{"formula": "monoclinic Ti3MoSi2C6", "sg": "C2", "case": "neutral carbon vacancy defect (site 1 of 3), 36 atoms per supercell, pure elements as reference", "xc": "LDA", "remark": "doubtful: it includes the strain energy of another functional's geometry", "defect formation energy [eV]": 1.3}
{"formula": "orthorhombic MgCd2S3(1 0 0) surface", "sg": "Pmn2_1", "case": "film 6.1 angstroms in thickness", "xc": "PET-MAD-S 1.6 (machine-learned potential)", "surface energy [J/m2]": 0.6}
{"formula": "monoclinic K5Cl3Br2", "sg": "C2/m", "xc": "r2SCAN", "lattice constant a [Å]": 15.04, "lattice constant b [Å]": 4.539, "lattice constant c [Å]": 11.12, "density [g/cm³]": 2.321, "mean distance to the nearest neighbour [Å]": 3.177, "β of the conventional cell [°]": 119.5}
{"formula": "fluorite-type nickel disilicide(1 1 0) surface", "case": "film 11.5 angstroms in thickness", "xc": "PBE", "calculated band gap [eV]": 0.0}
{"formula": "monoclinic Sb4Se3Te3", "sg": "C2/m", "xc": "PBEsol", "energy of formation [eV/atom]": -0.2}
{"formula": "tetragonal WAs(1 1 0) surface", "sg": "I4_1md", "case": "film 3.5 angstroms in thickness", "xc": "PBEsol", "density of states within about 0.2 eV of the Fermi level [states/eV per atom]": 1.094}
{"formula": "iron carbide", "case": "(100) film, approximately 8 Å thick, with Co on the outermost Fe sites", "xc": "revPBE", "net moment [μB/atom]": 1.5}
{"formula": "1T-hafnium diselenide", "sg": "P-3m1", "case": "sheet, number of layers: 4", "xc": "LDA", "cleavage energy [J/m2]": 0.3}
{"formula": "NiAs-type chromium antimonide(10-10) surface", "case": "film 13.7 angstroms in thickness", "xc": "PBE", "net moment [μB/atom]": 1.4}
{"formula": "HfNbCP", "sg": "P4/mmm", "xc": "r2SCAN", "density of states within about 0.4 eV of the Fermi level [states/eV per atom]": 0.433, "highest zone-centre vibration of the computed cell [cm⁻¹]": 452.8}
{"formula": "BeCd2Te3", "sg": "P3m1", "case": "Bi substituting for Te (next to 3 Be and 1 Cd), 1 in 12", "xc": "PBE", "calculated widest gap near the Fermi level [eV]": 1.061, "calculated gap between filled and empty levels [eV]": 0.000}
{"formula": "orthorhombic Ta3Mn3Sb2", "sg": "Pmm2", "xc": "PBEsol", "density of states within about 0.4 eV of the Fermi level [states/eV per atom]": 0.784, "spin polarisation near the Fermi level [%]": 15.68, "largest spin moment on one atom [μB]": 2.394}